Simulation summary

isolated W(ads) on biaxially strained Mo(110) (ε = −1.5%, compressive) by transition-state theory on RPBE with r2SCAN+rVV10's prefactor (remark: not checked against measurements) -> rate per path of hopping in the easiest direction (25 °C) 7.3 s⁻¹, rate per path of hopping in the easiest direction (100 °C) 1400 s⁻¹, rate per path of hopping in the easiest direction (250 °C) 550000 s⁻¹, rate per path of hopping in the easiest direction (400 °C) 1.5e+07 s⁻¹
decomposition of surface-bound OC(O)C(O)O to 2 surface-bound CO₂ fragments on the Cu(111) facet by harmonic transition-state theory on rev-vdW-DF2 (remark: this method missed its lab check on barriers) -> log10 of the forward rate constant in s⁻¹ (200 °C) 6.9, log10 of the forward rate constant in s⁻¹ (300 °C) 8.3, log10 of the forward rate constant in s⁻¹ (400 °C) 9.2, log10 of the backward rate constant in s⁻¹ (300 °C, per site at unit coverages) -3.9